DFT results

formula  space group  method  remark  net magnetic moment μ [μ_B/atom]
LaCo3Ge2  P6/mmm  DFT-r2SCAN  -  0.00
ordered Ba0.5Ca0.5CO3  R3, rhombohedral  DFT-HSE06  -  0.00
La2MnRuO6  P21/c  r²SCAN+U  -  0.30
BeF3Tl  Pnma, orthorhombic  r²SCAN+rVV10  -  0.00
AlCaCsF6  F-43m, cubic  DFT-PBE  -  0.00
Ag2BiS4Y  R-3m, rhombohedral  DFT-r2SCAN  -  0.00
Bi2Ca2Cl5Te  R3m, rhombohedral  r²SCAN+rVV10  -  0.00
CGaY3  Pm-3m, cubic  DFT-r2SCAN  -  0.00
CeBiThF4  P63mc  r²SCAN+U  the magnetic order is undecided  0.14
BeHScSi  P3m1, trigonal  r²SCAN+rVV10  -  0.00
Al3B2Ru4  P4/mmm, tetragonal  DFT-r2SCAN  -  0.00
Cl7FeNi2  P1, triclinic  r²SCAN+rVV10  the magnetic order is undecided  0.10